Calculated properties

With r2SCAN+U, we obtain for BaCuAs2O7 (space group P2_1/c, no. 14) a bulk elastic modulus of 58 GPa.

With r2SCAN, we obtain for HgSb2 (space group Pna2_1, no. 33) a bulk elastic modulus of 36 GPa.

Calculations on AlSiC2 (space group P-4m2, no. 115) with r2SCAN yield a bulk elastic modulus of 184 GPa.

Calculations on Bi2NOF11 (space group P1, no. 1) with r2SCAN+rVV10 yield a bulk elastic modulus of 21 GPa.

Calculations on CoNiB (space group Fmmm) with r2SCAN yield a bulk elastic modulus of 264 GPa.

With r2SCAN+rVV10, we obtain for CdGeTe2 (space group R3m, no. 160) a bulk elastic modulus of 21 GPa.

Calculations on ScPt6In (space group Fm-3m, no. 225) with r2SCAN yield a bulk elastic modulus of 219 GPa.

Calculations on Ir7PtBi6Sb3S7 (space group R3, no. 146) with r2SCAN+rVV10 yield a bulk elastic modulus of 140 GPa.